Computed values

With HSE06+D3(BJ), we obtain for AsS$_2$ in P-3m1, no. 164 a DOS near E$_F$ (about ±0.2 eV) of 0.352 states/eV per atom and a mean Fermi speed of 6.264 10⁵ m/s. Calculations on Cu5Zn4In in P4/mmm (-0.8% uniaxial strain along [110]) with HSE06 yield a DOS near E$_F$ (about ±0.2 eV) of 0.193 states/eV per atom, a strain energy of 0.331 meV per atom and an axial stress under uniaxial loading (tensile positive) of -1.116 GPa. With r2SCAN, we obtain for Sn$_2$NiBa in Cmcm, no. 63 a DOS near E$_F$ (about ±0.2 eV) of 0.573 states/eV per atom, a VRH shear modulus G of 32.26 GPa, a Young's modulus E in the Hill approximation of 81.73 GPa, an isotropic Poisson ratio (VRH) of 0.267, a polycrystalline P-wave velocity of 3.845 km s⁻¹ and a transverse sound velocity v$_t$ of the polycrystalline aggregate of 2.169 km s⁻¹. Calculations on LuCuSn2 in P4/nmm with HSE06 (remark: doubtful) yield a DOS near E$_F$ (about ±0.2 eV) of 0.313 states/eV per atom. Calculations on Ir$_6$CrV in P4/mmm, no. 123 with EV93 yield a DOS near E$_F$ (about ±0.2 eV) of 0.717 states/eV per atom, a spin polarization P close to the Fermi level of 38.79 % and a maximum local spin moment of 1.954 Bohr magnetons. Calculations on CrTi$_3$Zr$_2$ in R-3m, no. 166 with LDA yield a DOS near E$_F$ (about ±0.2 eV) of 1.673 states/eV per atom, a spin polarization P close to the Fermi level of -21.31 % and a maximum local spin moment of 1.136 Bohr magnetons. Calculations on Ta2FeZn in P4/mmm with HSE06 yield a DOS near E$_F$ (about ±0.2 eV) of 0.442 states/eV per atom and a mean Fermi speed of 5.401 10⁵ m/s. Calculations on La2Au6In in Fm-3m with r2SCAN (remark: doubtful) yield a DOS near E$_F$ (about ±0.2 eV) of 0.526 states/eV per atom. With r2SCAN, we obtain for CuAuPtSc in Pmmm, no. 47 (on the lattice of ScPtNiCu) a DOS near E$_F$ (about ±0.2 eV) of 0.547 states/eV per atom and a mean Fermi speed of 4.045 10⁵ m/s. With HSE06, we obtain for CuIn5 in P4/mmm (-4.5% biaxial strain in the (100) plane) a DOS near E$_F$ (about ±0.2 eV) of 0.381 states/eV per atom and a mean in-plane stress σ$_∥$ (positive = tensile) of -2.336 GPa. Calculations on Mo$_2$Re$_2$TaTi in Imm2, no. 44 with MS-PBEl yield a DOS near E$_F$ (about ±0.2 eV) of 1.084 states/eV per atom. With r2SCAN+SOC, we obtain for MgGaZn$_2$ in Pmma, no. 51 (+1% uniaxial strain along [001]) a DOS near E$_F$ (about ±0.2 eV) of 0.297 states/eV per atom. Calculations on MnGa2Al6 in P-62m (+1% uniaxial strain along [0001]) with HSE06 yield a DOS near E$_F$ (about ±0.2 eV) of 0.252 states/eV per atom, a strain energy of 0.693 meV per atom and an axial stress under uniaxial loading (tensile positive) of 1.236 GPa. With r2SCAN+rVV10, we obtain for Cu$_2$Ru in Cmcm, no. 63 a DOS near E$_F$ (about ±0.2 eV) of 0.929 states/eV per atom. With WC, we obtain for CoTiGe in P6$_3$mc, no. 186 a DOS near E$_F$ (about ±0.2 eV) of 1.014 states/eV per atom. Calculations on ZnPt$_6$Fe in P4/mmm, no. 123 with rMS-RPBEl yield a DOS near E$_F$ (about ±0.2 eV) of 0.731 states/eV per atom, a spin polarization P close to the Fermi level of 10.29 % and a maximum local spin moment of 3.390 Bohr magnetons. With vdW-DF3-opt1, we obtain for B1 LaS a DOS near E$_F$ (about ±0.2 eV) of 0.570 states/eV per atom, a mean Fermi speed of 6.941 10⁵ m/s, a VRH shear modulus G of 42.36 GPa, a Young's modulus E in the Hill approximation of 109.8 GPa, an elastic tensor component C$_{11}$ of 220.4 GPa and an elastic tensor component C$_{12}$ of 24.04 GPa. Calculations on LiCu$_2$Au in I-4m2, no. 119 (+1.6% biaxial strain in the (110) plane) with vdW-DF3-opt1 yield a DOS near E$_F$ (about ±0.2 eV) of 0.260 states/eV per atom, a mean Fermi speed of 9.861 10⁵ m/s, a strain energy of 3.285 meV per atom and a mean in-plane stress σ$_∥$ (positive = tensile) of 3.167 GPa. Calculations on In2NbBr6 in C2/m with MS-B86bl yield a DOS near E$_F$ (about ±0.2 eV) of 1.049 states/eV per atom. Calculations on NbSn2Se2Te4 in P3m1 with optPBE-vdW yield a DOS near E$_F$ (about ±0.2 eV) of 0.824 states/eV per atom. Calculations on ScTaRuIn in P4mm (on the lattice of ScZrRuIn) with BEEF-vdW yield a DOS near E$_F$ (about ±0.2 eV) of 1.081 states/eV per atom and a mean Fermi speed of 2.069 10⁵ m/s. Calculations on Re$_4$Cr$_3$ in I4/mmm, no. 139 (+1.5% shear strain between [100] and [001]) with PBEsol yield a DOS near E$_F$ (about ±0.2 eV) of 1.098 states/eV per atom, a strain energy of 1.336 meV per atom and a shear stress σ$_s$ of 2.201 GPa. With r2SCAN, we obtain for NiTiGe in P-62m, no. 189 (at 20 GPa) a DOS near E$_F$ (about ±0.2 eV) of 0.553 states/eV per atom. With LDA, we obtain for YGe$_3$ in Cmcm, no. 63 (+2% biaxial strain in the (100) plane, other dimensions held) a DOS near E$_F$ (about ±0.2 eV) of 0.340 states/eV per atom.